DFT results

formula & symmetry & case & theory & remark & result & expt. \\
\hline
Sn2Si4C5Ge & P3m1 & +2% biaxial strain in the (0001) plane & rev-vdW-DF2 & - & theoretical band gap E$_g$ 0.0 eV & - \\
AlB$_5$N$_4$P$_2$ & P3m1 & - & rev-vdW-DF2 & - & E$_f$ -0.1 eV/atom & - \\
2H-ScCuO$_2$ & P6$_3$/mmc & -1.6% (0001) biaxial strain & PBE & - & strain perpendicular to the (0001) plane 0.860 % & - \\
Ga$_4$AlAsPSb$_3$ & P1 & - & HSE06 & doubtful: it includes the strain energy of another functional's geometry & total energy with respect to the P1 configuration with 80% unlike-atom pairs 3.547 meV atom⁻¹ & - \\
cubic InN & - & +1% (111) biaxial strain & r2SCAN & - & E$_{strain}$ 2.506 meV atom⁻¹; ⟨σ$_∥$⟩ (tension positive) 2.726 GPa & - \\
CaCdSSe & Pmm2 & - & revPBE & - & E$_f$ -1.3 eV/atom & - \\
Ta$_2$O$_5$ & Pmmn & uniaxial [001] strain of -0.5% & PBEsol & - & electron effective mass m* 0.41 m0 & - \\
La$_2$NiAlO$_6$ & P4/mmm & - & PBEsol & - & E$_f$ -2.9 eV/atom & - \\
BaGa$_2$H$_2$ & P-3m1 & +3% axial strain along [0001] at fixed cross-section & r2SCAN & - & density of electronic states g(E) within roughly 0.2 eV on either side of the Fermi level 0.051 states/eV per atom; E$_{strain}$ 2.861 meV atom⁻¹; longitudinal stress in uniaxial tension (+) or compression (−) 1.910 GPa & - \\
CdZnSeTe & R3m & +1.2% (10-10) biaxial strain & PBE & - & softest optical mode frequency at q = 0 (negative if unstable) -99.15 cm-1 & - \\
AgNiP & Pnma & - & PET-OMat-S (machine-learned potential) & - & E$_f$ -0.1 eV/atom & - \\
K₂NaAsCl₆ & Fm3̄m, cubic & at 2 GPa & r2SCAN & - & electron effective mass m* 0.54 m0 & - \\
Li$_5$PS$_4$Cl$_2$ & Amm2 & uniaxial [010] strain of -0.75% & LDA & - & electron effective mass m* 1.18 m0 & - \\
Li$_2$TaNbO$_6$ & Pmm2 & - & LAK & - & electron effective mass m* 0.61 m0 & - \\
Mo$_4$GaTe$_8$ & F-43m & +1% (001) biaxial strain & PBE & - & D$_{calc}$ 7.308 g/cm3; mean nearest-neighbour (NN) spacing 2.651 angstrom; minimum distance from Mo to its nearest neighbors 2.647 angstrom; longest center-to-vertex distance in the Mo coordination polyhedron 3.078 angstrom; strain perpendicular to the (001) plane -0.758 % & - \\
RuNiCl$_6$ & - & two-dimensional crystal, under an in-plane biaxial strain of -1% & RPBE & - & conduction band minimum below the vacuum level 5.7 eV & - \\
NaSbO$_2$ & P4mm & (110) in-plane biaxial strain of +2%, no out-of-plane cell relaxation & PBEsol & - & mean nearest-neighbour (NN) spacing 2.151 angstrom; minimum distance from Sb to its nearest neighbors 2.103 angstrom; longest center-to-vertex distance in the Sb coordination polyhedron 2.103 angstrom & - \\
InGaAlP$_3$ & Cm & -0.75% (100) biaxial strain & r2SCAN & - & electron effective mass m* 0.36 m0 & - \\
SbB$_3$N$_4$ & Pmm2 & in the unit cell of AlB$_3$N$_4$ & r2SCAN & - & density of electronic states g(E) within roughly 0.2 eV on either side of the Fermi level 0.277 states/eV per atom & - \\
BaNiO3-type BaZrSe$_3$ & - & external pressure of 1 GPa & PBE & - & a-axis length 7.171 angstrom; length of lattice vector c 6.384 angstrom; D$_{calc}$ 5.438 g/cm3; mean nearest-neighbour (NN) spacing 2.869 angstrom; minimum distance from Ba to its nearest neighbors 3.587 angstrom; longest center-to-vertex distance in the Ba coordination polyhedron 3.754 angstrom & - \\
Ba$_3$PbHf$_2$O$_9$ & P4/mmm & - & PBEsol & - & E$_f$ -2.9 eV/atom & - \\
Sr$_6$CN$_2$Se & P4/mmm & - & SevenNet-0 (machine-learned potential) & - & E$_f$ -0.4 eV/atom & - \\
Zn$_2$SeTe & P3m1 & - & HSE06 & - & theoretical band gap E$_g$ 1.2 eV & ZnSe0.5Te0.5 (alloy, F-43m): band gap 2.3 eV \\
In6TeS5 & - & sheet, -0.75% uniaxial strain along a shortest lattice vector & SevenNet-0 (machine-learned potential) & - & E$_{strain}$ 0.218 meV atom⁻¹; 2D uniaxial stress σ (positive in tension) -0.275 N/m & - \\